## Re2BC (space group P-6m2)
r²SCAN results
shear modulus G: 287 GPa
E: 696 GPa

## La5O4Se2F2 (space group R-3m)
r²SCAN results
shear modulus G: 48 GPa
E: 123 GPa

## orthorhombic Fe2Pt3Al (space group Pmmm)
r²SCAN results
shear modulus G: 92 GPa
E: 240 GPa

## hexagonal TiMnSi (space group P-62m)
r²SCAN results
shear modulus G: 89 GPa
E: 215 GPa

## monoclinic PbSn3O8 (space group C2/c)
r²SCAN+rVV10 results
shear modulus G: 78 GPa
E: 204 GPa

## rhombohedral CsCo3Ge4 (space group R-3m)
r²SCAN+rVV10 results
shear modulus G: 34 GPa
E: 81 GPa

## trigonal NaSrAlH2F4 (space group P321)
r²SCAN+rVV10 results
shear modulus G: 26 GPa
E: 65 GPa

## trigonal Mg2RuBr6 (space group P-31m)
r²SCAN results
shear modulus G: 9 GPa
E: 22 GPa

## trigonal Ge3Se5 (space group P-3m1)
PBEsol results
shear modulus G: 13 GPa
E: 36 GPa

## Rb3Mg2ICl6 (space group I4/mmm)
r²SCAN+rVV10 results
shear modulus G: 13 GPa
E: 33 GPa

## Hf2ZrTiWC5 (space group P63mc)
r²SCAN results
shear modulus G: 199 GPa
E: 480 GPa

## tetragonal NdMg12 (space group I4/mmm)
r²SCAN results
shear modulus G: 32 GPa
E: 77 GPa

## CuCrHfS4 (space group Imma)
r²SCAN results
shear modulus G: 42 GPa
E: 110 GPa

## trigonal CsTlW2O8 (space group P-3)
r²SCAN+U results
shear modulus G: 11 GPa
E: 26 GPa

## trigonal Mn2Co3Pt7 (space group P-3m1)
r²SCAN results
shear modulus G: 75 GPa
E: 200 GPa

## hexagonal HfAuGa (space group P-6m2)
r²SCAN results
shear modulus G: 71 GPa
E: 182 GPa

## tetragonal Ba4NiSe3 (space group I4/mmm)
r²SCAN+rVV10 results
shear modulus G: 22 GPa
E: 54 GPa

## monoclinic Ca2SnSe3 (space group C2/m)
r²SCAN results
shear modulus G: 32 GPa
E: 79 GPa

## tetragonal KCu3O4 (space group P4/mmm)
r²SCAN results
shear modulus G: 31 GPa
E: 79 GPa

## Ni37Os2O40 (space group P-1)
r²SCAN+U results
shear modulus G: 94 GPa
E: 245 GPa

## PbLu5Y6O18 (space group Pm)
r²SCAN results
shear modulus G: 61 GPa
E: 160 GPa

## tetragonal NaTlCd2Te4 (space group I-42m)
r²SCAN+rVV10 results
shear modulus G: 8 GPa
E: 22 GPa

## rhombohedral SrSc3S4 (space group R-3m)
r²SCAN results
shear modulus G: 55 GPa
E: 137 GPa

## tetragonal Ni3Be2 (space group P4/mmm)
PBEsol results
shear modulus G: 112 GPa
E: 285 GPa

## PtHf8As4Te8 (space group R-3m)
r²SCAN results
shear modulus G: 32 GPa
E: 83 GPa

## orthorhombic LaVO4 (space group Pbcn)
r²SCAN results
shear modulus G: 42 GPa
E: 112 GPa

## Pt3Ag (space group R-3m)
r²SCAN results
shear modulus G: 63 GPa
E: 173 GPa

## monoclinic Y2Mg3ONSe3Br (space group P21/m)
r²SCAN+rVV10 results
shear modulus G: 42 GPa
E: 106 GPa

## tetragonal Ni4Cu4GaAl7 (space group P4mm)
r²SCAN results
shear modulus G: 73 GPa
E: 190 GPa

## monoclinic MgZn2SnPN5 (space group P21)
r²SCAN+rVV10 results
shear modulus G: 85 GPa
E: 218 GPa

## hexagonal Hf5Ge3 (space group P63/mcm)
r²SCAN results
shear modulus G: 82 GPa
E: 206 GPa

## InZr2AsTe2 (space group P-3m1)
r²SCAN+rVV10 results
shear modulus G: 34 GPa
E: 86 GPa